Relaxed structures from a DFT study of these cases:
- interstitial I in RhSi (Pnma)
- a neutral Rh vacancy in RhSi (Pnma)
- I trapped at a vacancy of Rh in RhSi (Pnma)
- a neutral Si vacancy in RhSi (Pnma)
- I trapped at a vacancy of Si in RhSi (Pnma)
- I migration by the interstitial mechanism in RhSi (Pnma); at rest I takes a site of Si and pushes that atom out

They can include metastable forms, forms that only their symmetry keeps from distorting, and reference structures, such as a clean host or a free molecule. Many lattices were held, and may come from another functional. Learned potentials proposed many of the starting structures, and made any amorphous part.

A supercell (1 I, 48 Rh and 48 Si atoms), relaxed in r2SCAN:
97
Lattice="0 9.2835 6.3852 0 -9.2835 6.3852 11.102 0 -6.3852" pbc="T T T"
Si 10.087 -0.762 -3.589
Si 10.059 2.314 -3.554
Si 6.606 0.835 -2.853
Rh 8.326 -3.906 -1.917
Rh 8.327 -0.736 -1.918
Rh 8.321 2.335 -1.911
Rh 11.085 -6.911 -1.283
Rh 11.091 -3.899 -1.292
Rh 5.543 -0.692 -1.336
Rh 11.091 -0.743 -1.292
Rh 5.553 2.335 -1.318
Rh 11.084 2.269 -1.283
Rh 11.078 5.185 -1.209
Si 9.344 -5.417 -0.367
Si 9.345 -2.321 -0.411
Si 9.344 0.775 -0.367
Si 9.368 6.962 -0.392
Si 3.82 0.888 -0.305
Si 9.313 3.836 -0.34
Si 3.684 -2.321 -0.199
Si 7.313 -3.859 0.348
Si 7.313 -0.784 0.348
Si 7.338 2.277 0.322
Si 1.718 -0.733 0.443
Si 7.31 5.409 0.386
Rh 11.095 -2.321 1.229
Rh 5.595 3.681 1.21
Rh 5.569 -5.361 1.287
Rh 5.551 -2.321 1.272
Rh 5.569 0.719 1.288
Rh 0.003 0.837 1.309
Rh 11.101 6.962 1.252
Rh 8.337 -8.477 1.89
Rh 8.315 -5.424 1.891
Rh 8.336 -2.321 1.899
Rh 2.787 0.77 1.921
Rh 8.315 0.781 1.891
Rh 2.78 3.785 1.907
Rh 8.337 3.834 1.89
Rh 8.335 6.962 1.884
Rh 2.755 -2.321 1.959
Si 4.585 5.114 2.62
Si 4.543 -6.881 2.842
Si 9.97 -3.956 2.763
Si 4.534 -3.853 2.85
Si 9.969 -0.686 2.764
Si 4.543 2.239 2.842
Si 10.059 2.327 2.831
Si 10.087 5.403 2.796
Si 4.534 -0.789 2.85
Si 1.01 -5.398 3.547
Si 1.011 0.755 3.547
Si 0.998 3.729 3.533
Si 6.606 3.806 3.534
Si 6.573 -5.38 3.57
Si 0.975 -2.321 3.58
Si 6.592 -2.321 3.572
Si 6.574 0.738 3.57
Si 6.724 6.962 3.598
Si 4.277 6.963 3.902
Rh 2.765 -6.916 4.487
Rh 2.767 -3.866 4.499
Rh 8.326 -3.875 4.479
Rh 2.767 -0.777 4.5
Rh 8.326 -0.768 4.48
Rh 2.765 2.273 4.487
Rh 8.322 2.306 4.474
Rh 2.809 5.206 4.537
Rh 2.809 8.72 4.539
Rh 5.543 5.334 5.049
Rh 5.552 -3.839 5.129
Rh 5.552 -0.803 5.13
Rh 5.553 2.306 5.067
Rh 11.077 -0.545 5.176
Si 3.807 -5.402 6.006
Si 3.812 -2.322 6.013
Si 3.806 0.759 6.006
Si 9.313 0.805 6.045
Si 3.819 3.754 6.08
Si 1.748 -6.979 6.735
Si 1.761 -3.911 6.75
Si 1.748 2.336 6.735
Si 7.338 2.364 6.707
Si 7.309 -0.769 6.772
Si 1.762 -0.733 6.75
Si 1.718 5.374 6.828
Rh 5.595 0.962 7.595
Rh 0.011 -5.416 7.684
Rh 0.011 0.774 7.684
Rh 0.003 3.805 7.694
Rh 5.532 -2.324 7.751
Rh 2.835 -2.324 8.256
Rh 2.78 0.855 8.293
Rh 2.787 3.872 8.306
Si 4.586 -0.474 9.002
Si 0.998 0.913 9.918
I 0.993 -2.321 10.059

A supercell (1 I, 48 Rh and 48 Si atoms), relaxed in r2SCAN:
97
Lattice="0 9.2835 6.3852 0 -9.2835 6.3852 11.102 0 -6.3852" pbc="T T T"
Si 10.078 -0.752 -3.612
Si 10.13 2.398 -3.518
Si 6.566 0.805 -2.818
Rh 8.326 -3.844 -1.971
Rh 8.326 -0.799 -1.972
Rh 8.324 2.306 -1.872
Rh 5.531 -0.723 -1.356
Rh 11.095 -6.915 -1.284
Rh 5.529 2.304 -1.275
Rh 11.096 2.274 -1.284
Si 3.713 -2.32 -0.48
Si 9.609 6.965 -0.497
Si 9.369 -5.357 -0.389
Si 9.398 -2.32 -0.436
Si 9.369 0.717 -0.391
Si 3.769 0.798 -0.373
Si 9.383 3.768 -0.306
Si 7.292 -3.876 0.267
Si 7.291 -0.764 0.267
Si 1.757 -0.732 0.37
Si 7.321 2.196 0.353
Si 7.271 5.047 0.66
Rh 5.489 -2.321 1.061
Rh 5.548 -5.373 1.287
Rh 5.548 0.736 1.287
Rh 0.011 0.853 1.306
Rh 5.525 3.691 1.319
Rh 11.097 6.962 1.294
Rh 8.402 -2.32 1.776
Rh 8.261 6.957 1.797
Rh 8.339 -5.301 1.903
Rh 2.748 -2.323 1.887
Rh 8.338 0.662 1.902
Rh 2.748 0.853 1.893
Rh 2.775 3.862 1.904
Rh 8.366 -8.26 1.988
Rh 8.367 3.624 1.988
Si 4.34 -3.946 2.692
Si 4.337 -0.695 2.686
Si 4.528 5.375 2.784
Si 10.08 5.394 2.775
Si 4.492 -6.912 2.878
Si 10.129 -3.864 2.863
Si 10.129 -0.775 2.862
Si 10.129 2.246 2.867
Si 4.493 2.275 2.876
I 6.473 -2.316 3.381
Si 6.574 -5.511 3.547
Si 0.999 0.758 3.55
Si 6.574 0.872 3.548
Si 6.547 6.962 3.545
Si 1 -5.399 3.55
Si 1.009 -2.32 3.552
Si 1.038 3.829 3.551
Si 6.567 3.84 3.566
Rh 2.753 -6.921 4.491
Rh 2.795 -3.865 4.479
Rh 2.796 -0.773 4.478
Rh 2.753 2.282 4.491
Rh 8.323 2.339 4.514
Rh 2.763 5.345 4.469
Rh 2.764 8.582 4.469
Rh 8.345 -4.02 4.577
Rh 8.347 -0.619 4.574
Rh 5.53 5.365 5.031
Rh 0.017 -3.856 5.095
Rh 0.017 -0.784 5.095
Rh 5.529 2.341 5.109
Rh 0.014 5.307 5.114
Rh 5.575 -4.024 5.224
Rh 5.578 -0.613 5.232
Si 7.254 -2.317 5.91
Si 3.785 -2.319 6.02
Si 3.769 3.846 6.013
Si 3.761 -5.426 6.05
Si 3.761 0.788 6.05
Si 9.38 0.874 6.081
Si 1.738 -6.917 6.732
Si 1.739 2.277 6.733
Si 7.321 2.448 6.739
Si 1.765 -3.85 6.769
Si 1.765 -0.789 6.77
Si 1.757 5.375 6.754
Si 7.261 -0.414 7.07
Rh 0.007 -5.375 7.676
Rh 0.025 -2.32 7.694
Rh 5.549 -2.326 7.657
Rh 0.007 0.736 7.675
Rh 5.524 0.959 7.706
Rh 0.012 3.791 7.69
Rh 2.795 -2.321 8.309
Rh 2.775 0.782 8.289
Rh 2.748 3.793 8.278
Si 4.529 -0.733 9.165
Si 1.038 0.815 9.937
Si 1.036 -2.319 10.014
Rh 0.015 -0.663 11.5

A supercell (1 I, 48 Rh and 48 Si atoms), relaxed in r2SCAN:
97
Lattice="0 9.2835 6.3852 0 -9.2835 6.3852 11.102 0 -6.3852" pbc="T T T"
Si 10.124 -0.759 -3.558
Si 10.103 2.246 -3.492
Si 6.538 0.778 -2.884
Rh 8.305 -3.899 -1.945
Rh 8.315 -0.686 -1.92
Rh 8.306 2.241 -1.843
Rh 5.513 -0.781 -1.386
Rh 11.096 -7.022 -1.287
Rh 5.503 2.207 -1.295
Rh 11.069 5.421 -1.287
Si 9.675 -2.165 -0.807
Si 9.374 -5.595 -0.366
Si 3.726 -2.327 -0.394
Si 3.771 0.723 -0.364
Si 9.345 6.95 -0.383
Si 9.383 0.786 -0.307
Si 9.367 3.807 -0.324
Si 7.057 -4.065 0.208
Si 7.221 -0.601 0.229
Si 1.748 -0.812 0.359
Si 7.288 2.312 0.357
Si 7.316 5.31 0.494
Rh 9.189 -3.595 0.808
Rh 5.481 -2.33 1.184
Rh 5.518 -5.418 1.282
Rh 0.037 0.75 1.284
Rh 5.56 0.733 1.277
Rh 5.552 3.78 1.277
Rh 11.093 6.956 1.324
Rh 8.355 -8.545 1.925
Rh 2.754 -2.329 1.932
Rh 2.813 0.718 1.892
Rh 8.362 0.819 1.902
Rh 2.784 3.819 1.899
Rh 8.351 3.814 1.923
Rh 8.339 7.008 1.902
Rh 8.331 -5.758 2.013
I 7.716 -2.3 2.447
Si 4.507 5.417 2.716
Si 4.492 -6.952 2.847
Si 4.505 2.306 2.818
Si 10.095 5.41 2.838
Si 10.236 -3.974 2.863
Si 4.533 -3.85 2.861
Si 4.55 -0.819 2.851
Si 10.195 -0.645 2.859
Si 10.097 2.332 2.854
Si 6.548 -5.549 3.521
Si 1.078 0.855 3.498
Si 6.542 0.883 3.495
Si 6.553 3.883 3.5
Si 6.575 6.952 3.498
Si 1.032 -5.456 3.553
Si 1.046 3.86 3.559
Si 1.039 -2.312 3.659
Rh 2.733 5.42 4.442
Rh 2.747 -7.016 4.486
Rh 8.27 -4.054 4.542
Rh 2.752 -3.938 4.511
Rh 2.789 -0.692 4.486
Rh 8.285 -0.625 4.516
Rh 8.297 2.317 4.472
Rh 2.761 2.377 4.471
Rh 2.758 8.5 4.457
Rh 5.462 5.419 4.972
Rh 5.477 -4.213 5.103
Rh 0.013 -4.006 5.12
Si 6.651 -2.343 5.106
Rh 11.078 -0.787 5.099
Rh 0.061 -0.539 5.076
Rh 5.499 -0.448 5.094
Rh 0.003 2.369 5.105
Rh 5.51 2.424 5.067
Si 3.772 -2.326 5.933
Si 3.747 0.882 6.043
Si 3.747 3.915 6.025
Si 3.712 -5.5 6.061
Si 9.375 0.79 6.054
Si 1.846 -0.7 6.721
Si 7.275 2.287 6.718
Si 1.737 5.44 6.747
Si 1.768 -7.02 6.753
Si 1.75 -3.871 6.805
Si 7.292 -0.667 6.834
Si 1.764 2.375 6.754
Rh 5.61 -2.319 7.498
Rh 0.029 -5.56 7.691
Rh 0.185 -2.069 7.675
Rh 0.047 0.854 7.692
Rh 5.552 0.861 7.66
Rh 0.016 3.865 7.695
Rh 2.875 -2.277 8.259
Rh 2.803 0.833 8.288
Rh 2.778 3.909 8.297
Si 4.543 -0.77 9.132
Si 1.036 -2.312 9.901
Si 1.06 0.773 9.951

A supercell (1 I, 48 Rh and 48 Si atoms), relaxed in r2SCAN:
97
Lattice="0 9.2835 6.3852 0 -9.2835 6.3852 11.102 0 -6.3852" pbc="T T T"
Rh 11.054 0.983 -4.996
Si 10.097 -0.778 -3.63
Si 10.034 2.412 -3.495
Si 6.575 0.75 -2.815
Rh 8.289 -3.866 -1.888
Rh 8.364 -0.768 -1.894
Rh 8.299 2.319 -1.887
Rh 11.035 -6.725 -1.287
Rh 11.066 -3.833 -1.3
Rh 5.622 -0.816 -1.285
Rh 5.54 2.321 -1.296
Rh 11.077 2.299 -1.269
Rh 11.069 5.295 -1.283
Si 3.934 0.681 -0.542
Si 3.792 -2.344 -0.354
Si 9.315 -2.315 -0.369
Si 9.336 0.773 -0.368
Si 9.324 3.833 -0.35
Si 9.297 -5.367 -0.333
Si 9.177 6.759 -0.26
Si 7.284 2.346 0.342
Si 7.278 -3.886 0.353
Si 7.311 -0.769 0.419
Si 7.25 5.37 0.386
Si 1.606 -0.814 1.22
Rh 5.578 -5.447 1.281
Rh 11.1 -5.335 1.303
Rh 5.55 -2.347 1.295
Rh 5.536 0.816 1.274
Rh 5.564 3.876 1.288
Rh 11.099 6.734 1.316
Rh 8.318 -8.484 1.922
Rh 8.324 -5.425 1.909
Rh 2.799 -2.576 1.92
Rh 8.297 -2.419 1.925
Rh 8.305 0.891 1.911
Rh 8.32 3.879 1.91
Rh 2.819 3.978 1.893
Rh 8.344 6.934 1.93
Rh 2.735 1.044 1.957
Si 9.865 -0.764 2.459
Si 4.495 -0.751 2.741
Si 4.568 -6.978 2.823
Si 4.596 -3.917 2.835
Si 10.046 -3.865 2.848
Si 4.554 2.355 2.839
Si 4.586 5.445 2.829
Si 10.056 2.343 2.854
Si 10.024 5.345 2.878
Si 1.034 -5.321 3.489
Si 6.55 0.776 3.548
Si 1.025 3.816 3.541
Si 6.581 6.961 3.548
Si 6.567 -5.435 3.552
Si 1.03 -2.345 3.584
Si 6.546 -2.303 3.564
Si 1.018 0.802 3.617
Si 6.562 3.87 3.561
Rh 2.901 8.101 4.231
Rh 2.789 -6.741 4.371
Rh 2.782 -3.872 4.443
Rh 2.776 -0.777 4.39
Rh 8.296 -3.907 4.483
Rh 8.359 -0.743 4.503
Rh 2.767 2.371 4.479
Rh 8.291 2.351 4.481
Rh 2.788 5.315 4.464
I 11.049 -1.029 4.893
Rh 5.553 -3.869 5.082
Rh 0.019 -0.792 5.081
Rh 5.551 -0.755 5.085
Rh 5.54 2.319 5.084
Rh 5.536 5.404 5.095
Rh 1.663 -8.735 5.776
Si 3.832 -2.306 5.934
Si 3.842 -5.379 6.013
Si 3.805 0.761 5.963
Si 3.834 3.838 6.031
Si 9.278 0.957 6.095
Si 1.733 -6.668 6.743
Si 1.769 -3.849 6.653
Si 1.788 -0.764 6.723
Si 1.771 2.33 6.707
Si 1.767 5.331 6.688
Si 7.329 -0.753 6.758
Si 7.275 2.332 6.759
Rh 0.006 -2.356 7.643
Rh 5.598 -2.324 7.635
Rh 0.016 0.822 7.689
Rh 5.565 0.78 7.656
Rh 0 3.83 7.678
Rh 2.856 -2.391 8.127
Rh 2.821 0.821 8.235
Rh 2.813 3.828 8.231
Si 4.601 -0.787 9.152
Si 1.18 -2.655 9.711
Si 1.138 1.077 9.842

A supercell (1 I, 48 Rh and 48 Si atoms), relaxed in r2SCAN:
97
Lattice="0 9.2835 6.3852 0 -9.2835 6.3852 11.102 0 -6.3852" pbc="T T T"
Rh 11.041 0.975 -4.975
Si 10.037 -0.761 -3.563
Si 10.033 2.414 -3.473
Si 6.562 0.755 -2.839
Rh 8.297 -3.881 -1.885
Rh 8.352 -0.766 -1.865
Rh 8.285 2.353 -1.88
Rh 11.085 -6.916 -1.257
Rh 11.061 -3.957 -1.261
Rh 5.61 -0.793 -1.296
Rh 5.536 2.293 -1.304
Rh 11.054 5.321 -1.26
Rh 11.055 2.412 -1.232
Si 9.317 -2.335 -0.376
Si 3.725 -2.146 -0.393
Si 3.974 0.685 -0.392
Si 9.323 0.8 -0.373
Si 9.322 -5.421 -0.333
Si 9.312 3.877 -0.322
Si 9.225 6.78 -0.272
Rh 1.939 -0.207 0.012
Si 7.271 -3.899 0.335
Si 7.292 2.376 0.345
Si 7.317 -0.762 0.445
Si 7.254 5.39 0.37
Rh 5.569 -5.415 1.287
Rh 11.095 -2.406 1.26
Rh 5.537 -2.326 1.291
Rh 5.593 0.856 1.314
Rh 5.566 3.883 1.285
Rh 8.307 -8.488 1.933
Rh 8.32 -5.441 1.911
Rh 2.811 -2.524 1.853
Rh 8.288 -2.47 1.912
Rh 8.324 0.941 1.927
Rh 2.812 3.935 1.866
Rh 8.325 3.914 1.919
Rh 8.338 6.956 1.927
Si 1.429 -0.739 2.137
Rh 2.82 1.131 2.143
Si 9.809 -0.777 2.364
Si 4.546 -6.98 2.818
Si 4.57 -3.887 2.83
Si 10.049 -3.891 2.847
Si 4.543 -0.729 2.769
Si 4.56 5.437 2.826
Si 10.075 2.343 2.857
Si 4.614 2.41 2.893
Si 10.047 5.357 2.884
Si 6.552 -5.435 3.545
Si 1.028 3.891 3.529
Si 6.578 6.971 3.534
Si 1.029 -5.456 3.553
Si 6.534 -2.323 3.566
Si 6.571 0.791 3.598
Si 6.574 3.914 3.577
Si 1.013 -2.474 3.729
Si 1.07 0.943 3.816
Rh 2.735 -0.821 4.349
Rh 2.768 -3.988 4.446
Rh 2.773 -7.085 4.495
Rh 8.287 -3.894 4.484
Rh 8.333 -0.802 4.486
Rh 8.317 2.343 4.497
Rh 2.782 2.527 4.517
Rh 2.773 5.458 4.471
I 11.092 -0.829 4.881
Rh 5.527 -3.911 5.073
Rh 0.01 -0.77 5.121
Rh 5.509 -0.772 5.08
Rh 5.551 2.378 5.099
Rh 5.522 5.47 5.087
Si 3.798 -2.357 5.916
Si 3.787 0.8 5.906
Si 3.81 -5.479 6.012
Si 9.232 0.912 6.113
Si 3.833 3.951 6.058
Si 1.769 -3.927 6.668
Si 1.786 -0.779 6.721
Si 7.302 -0.767 6.747
Si 1.778 2.393 6.713
Si 1.746 5.376 6.694
Si 1.763 -6.955 6.752
Si 7.27 2.345 6.765
Rh 5.58 -2.361 7.612
Rh 5.564 0.81 7.621
Rh 0.013 -5.394 7.693
Rh 0.01 0.85 7.653
Rh 0.012 3.862 7.709
Rh 0.006 6.791 7.758
Rh 2.828 -2.427 8.116
Rh 2.823 0.849 8.148
Rh 2.812 3.847 8.289
Si 4.622 -0.784 9.078
Si 1.129 -2.566 9.733
Si 1.126 0.932 9.758
Rh 2.836 -0.935 10.466

A supercell (1 I, 48 Rh and 48 Si atoms), relaxed in r2SCAN:
97
Lattice="0 9.2835 6.3852 0 -9.2835 6.3852 11.102 0 -6.3852" pbc="T T T"
Si 10.097 -0.795 -3.497
Si 10.085 2.303 -3.496
Si 6.524 0.77 -2.776
Rh 8.292 -3.806 -1.898
Rh 8.319 -0.785 -1.855
Rh 8.303 2.344 -1.876
Rh 11.023 -6.955 -1.352
Rh 5.535 -0.78 -1.266
Rh 5.53 2.338 -1.276
Si 9.366 -2.351 -0.414
Si 3.789 -2.302 -0.376
Si 3.816 0.781 -0.357
Si 9.357 0.808 -0.422
Si 9.341 3.877 -0.364
Si 9.367 -5.267 -0.262
Si 9.389 6.834 -0.283
Si 7.248 -3.929 0.342
Si 1.764 -0.754 0.364
Si 7.315 -0.794 0.434
Si 7.29 2.394 0.362
Si 7.278 5.448 0.359
Rh 5.552 -5.427 1.292
Rh 5.553 -2.334 1.285
Rh 0.035 0.776 1.35
Rh 5.595 0.789 1.297
Rh 5.565 3.894 1.284
Rh 8.336 -5.463 1.941
Rh 8.317 -2.544 1.88
Rh 2.788 -2.293 1.895
Rh 2.808 0.776 1.903
Rh 8.345 0.937 1.934
Rh 2.808 3.829 1.895
Rh 8.338 3.956 1.916
Rh 8.337 6.962 1.932
Rh 8.314 -8.516 2.007
I 10.181 -0.949 2.492
Si 10.139 2.586 2.696
Si 4.536 -6.967 2.828
Si 4.527 -3.87 2.809
Si 4.552 -0.775 2.815
Si 4.555 2.325 2.823
Si 4.526 5.427 2.818
Si 10.087 5.467 2.846
Si 10.103 -4.046 2.858
Si 1.073 -5.384 3.519
Si 6.517 -2.382 3.526
Si 6.5 3.949 3.524
Si 6.542 -5.418 3.558
Si 1.041 -2.311 3.592
Si 1.052 0.765 3.614
Si 6.532 0.788 3.598
Si 1.074 3.836 3.561
Si 6.545 6.983 3.565
Si 9.328 0.876 4.097
Rh 2.767 -6.936 4.475
Rh 2.787 -3.878 4.465
Rh 8.306 -3.901 4.497
Rh 2.783 -0.783 4.473
Rh 2.79 2.309 4.478
Rh 2.794 5.375 4.483
Rh 2.74 8.548 4.468
Rh 8.259 -1.034 4.628
Rh 8.225 2.684 4.614
Rh 0.012 -3.956 5.038
Rh 5.536 -3.881 5.092
Rh 5.552 -0.809 5.086
Rh 11.055 -0.706 5.092
Rh 0.004 2.368 5.082
Rh 5.541 2.364 5.092
Rh 0.006 5.429 5.067
Rh 5.518 5.44 5.097
Rh 0.004 -0.775 5.151
Si 3.82 -5.42 6.015
Si 3.793 -2.322 6.009
Si 3.82 0.757 5.998
Si 3.806 3.861 6.023
Si 9.295 0.746 6.33
Si 1.779 -6.994 6.732
Si 1.851 -3.966 6.691
Si 1.821 2.361 6.715
Si 1.809 5.458 6.736
Si 1.763 -0.797 6.757
Si 7.251 -0.798 6.826
Si 7.251 2.325 6.814
Rh 0.073 -2.703 7.503
Rh 0.052 0.995 7.567
Rh 0.047 4.009 7.604
Rh 0.042 -5.548 7.67
Rh 5.549 -2.321 7.673
Rh 5.556 0.76 7.681
Rh 0.03 6.992 7.683
Rh 2.788 -2.357 8.281
Rh 2.792 0.775 8.262
Rh 2.802 3.888 8.272
Si 4.517 -0.781 9.216
Si 1.141 0.874 9.941
Si 1.174 -2.416 10.012

A supercell (1 I, 48 Rh and 48 Si atoms), relaxed in r2SCAN:
97
Lattice="0 9.2835 6.3852 0 -9.2835 6.3852 11.102 0 -6.3852" pbc="T T T"
Si 10.122 -0.777 -3.561
Si 10.094 2.324 -3.498
Si 6.541 0.784 -2.87
Rh 8.304 -3.811 -1.968
Rh 8.29 2.297 -1.951
Rh 8.347 -0.746 -1.933
Rh 11.089 -3.928 -1.298
Rh 5.58 -0.744 -1.336
Rh 5.508 2.33 -1.316
Rh 11.098 -0.786 -1.207
Rh 11.072 5.28 -1.214
Si 9.391 0.811 -0.461
Si 9.36 -5.36 -0.363
Si 3.779 -2.257 -0.359
Si 9.35 -2.335 -0.44
Si 3.788 0.765 -0.377
Si 9.359 3.805 -0.325
Si 9.463 6.822 -0.294
Si 7.272 2.374 0.234
Si 7.261 -3.951 0.287
Si 7.296 5.393 0.33
Si 1.805 -0.781 0.408
Si 7.327 -0.793 0.366
Rh 11.064 -2.605 1.234
Rh 5.561 0.697 1.223
Rh 5.545 -5.384 1.251
Rh 5.54 -2.312 1.299
Rh 5.56 3.794 1.343
Rh 0.053 0.862 1.424
Rh 8.276 -2.515 1.747
Rh 8.403 0.959 1.755
Rh 8.339 6.947 1.827
Rh 8.324 -8.485 1.854
Rh 8.324 -5.487 1.856
Rh 2.785 -2.329 1.922
Rh 2.784 0.723 1.937
Rh 8.309 3.847 1.895
Rh 2.784 3.861 1.912
Si 10.047 -0.733 1.959
Si 4.491 -6.926 2.82
Si 10.045 -4.11 2.835
Si 4.483 -3.876 2.813
Si 4.337 2.265 2.788
Si 4.555 -0.772 2.879
Si 6.607 1.929 2.88
Si 10.155 2.411 2.868
Si 4.466 5.396 2.855
Si 10.094 5.407 2.852
Si 6.52 -5.461 3.495
Si 1.062 -5.387 3.539
Si 6.509 -2.554 3.487
Si 6.558 7.018 3.521
Si 1.022 -2.32 3.605
Si 1.024 0.758 3.639
Si 1.043 3.878 3.558
Si 6.529 4.124 3.628
Rh 9.827 -2.015 3.823
I 7.917 -0.326 4.321
Rh 2.76 -6.952 4.479
Rh 8.239 -4.104 4.463
Rh 2.759 -3.887 4.494
Rh 2.745 -0.807 4.494
Rh 2.76 2.335 4.493
Rh 8.355 2.424 4.475
Rh 2.735 5.464 4.484
Rh 2.83 8.544 4.452
Rh 5.55 2.34 5.025
Rh 0.012 -6.882 5.099
Rh 5.505 -3.937 5.113
Rh 0.004 2.371 5.11
Rh 5.496 5.538 5.12
Rh 5.486 -0.928 5.187
Si 3.785 -5.432 6.037
Si 3.747 -2.349 6.047
Si 3.799 0.755 5.972
Si 3.817 3.899 5.972
Si 9.483 0.949 6.158
Si 1.775 -3.91 6.732
Si 7.279 2.326 6.694
Si 1.837 2.391 6.718
Si 1.78 5.44 6.734
Si 1.794 -6.999 6.753
Si 1.73 -0.779 6.818
Si 7.037 -0.785 7.067
Rh 5.523 0.916 7.626
Rh 0.061 1.05 7.62
Rh 0.041 -5.498 7.674
Rh 5.52 -2.479 7.692
Rh 0.029 3.928 7.702
Rh 0.038 6.895 7.721
Rh 2.736 -2.352 8.293
Rh 2.785 0.826 8.263
Rh 2.795 3.915 8.279
Si 4.525 -0.763 9.114
Si 1.033 0.789 9.924
Si 1.066 -2.196 10.083
Rh 0.119 -0.407 11.721

A supercell (1 I, 48 Rh and 48 Si atoms), relaxed in r2SCAN:
97
Lattice="0 9.2835 6.3852 0 -9.2835 6.3852 11.102 0 -6.3852" pbc="T T T"
Rh 8.296 0.499 -4.376
Si 10.092 -0.805 -3.522
Si 10.123 2.305 -3.55
Si 6.552 0.698 -2.812
Rh 8.393 -3.696 -1.988
Rh 8.309 -0.799 -1.856
Rh 8.284 2.222 -1.912
Rh 11.096 -7.15 -1.3
Rh 5.521 -0.835 -1.264
Rh 11.096 -0.683 -1.302
Rh 11.082 2.327 -1.281
Rh 5.489 2.088 -1.22
Si 9.839 -5.243 -0.939
Si 9.341 3.831 -0.392
Si 9.361 6.94 -0.372
Si 3.811 -2.348 -0.329
Si 9.343 -2.284 -0.297
Si 3.733 0.719 -0.321
Si 9.35 0.754 -0.338
Si 1.764 -0.787 0.384
Si 7.288 -0.81 0.358
Si 7.294 2.295 0.381
Si 7.304 5.415 0.357
Rh 9.114 -6.578 0.709
Rh 5.573 3.897 1.177
Rh 5.474 -5.511 1.252
Rh 5.561 -2.266 1.343
Rh 0.005 0.725 1.3
Rh 5.55 0.734 1.294
Rh 11.092 3.846 1.325
I 7.83 -4.641 1.885
Rh 2.798 -2.341 1.891
Rh 2.773 0.778 1.901
Rh 8.338 0.76 1.894
Rh 2.856 3.92 1.892
Rh 8.338 3.873 1.88
Rh 8.343 6.932 1.874
Rh 8.405 -2.172 1.964
Si 4.501 2.329 2.739
Si 4.537 -3.88 2.796
Si 4.51 -0.767 2.815
Si 10.09 2.299 2.814
Si 4.524 5.425 2.789
Si 10.141 5.452 2.779
Si 4.485 -7.011 2.857
Si 10.296 -3.723 2.913
Si 10.105 -0.733 2.872
Si 6.511 3.872 3.384
Si 1.072 -2.189 3.47
Si 1.021 0.814 3.54
Si 6.542 0.772 3.499
Si 1.052 3.863 3.539
Si 6.562 6.989 3.519
Si 6.535 -2.208 3.559
Si 1.028 -5.384 3.664
Si 6.416 -5.515 3.966
Rh 2.741 -7.019 4.505
Rh 8.339 -3.854 4.485
Rh 2.812 -3.8 4.476
Rh 8.303 -0.774 4.491
Rh 2.763 -0.719 4.459
Rh 2.764 2.333 4.468
Rh 8.271 2.251 4.451
Rh 2.776 5.428 4.493
Rh 2.761 8.468 4.511
Rh 5.511 2.338 5.022
Rh 5.54 5.429 5.004
Rh 5.568 -3.712 5.077
Rh 0.095 -3.538 5.071
Rh 5.517 -0.69 5.097
Rh 0.007 5.407 5.128
Si 7.26 4.049 5.734
Si 3.789 -5.415 5.949
Si 3.791 -2.254 6.005
Si 9.369 0.601 6.042
Si 3.737 0.795 6.026
Si 3.721 3.873 6.028
Si 1.84 -3.8 6.716
Si 7.281 -0.872 6.72
Si 1.763 -0.755 6.722
Si 7.06 1.854 6.738
Si 1.745 -6.936 6.787
Si 1.739 2.322 6.764
Si 1.757 5.399 6.78
Rh 0.181 -5.172 7.695
Rh 5.555 -2.306 7.656
Rh 0.056 -2.219 7.695
Rh 5.453 0.666 7.719
Rh 0.013 0.754 7.684
Rh 0.023 6.989 7.656
Rh 2.808 -2.283 8.285
Rh 2.759 0.753 8.292
Rh 2.75 3.843 8.319
Si 4.501 -0.84 9.275
Si 1.046 0.716 9.922
Si 1.089 -2.296 9.969
Rh -0.001 -0.814 11.492
